DFT results

compound; system; theory; remark; core-level Ir 4f7/2 binding energy (from the Fermi level, calibrated to one measured line) [eV]; core-level Ir 4f7/2 binding-energy shift (relative to the substrate's own line) [eV]
bare Ir(111) slab; "surface Ir atom (bonded to 9 Ir, and to N of the adsorbate; 0.1 Å above the adsorbate-free surface's top heavy atom; one of 2 alike) beside intact adsorbed SiMe2(NMe2)2, adsorbed at an areal density of 0.98/nm²"; PBEsol ΔSCF on r²SCAN+rVV10 geometries; its lab check passed, but had no case like this; 60.60; -0.21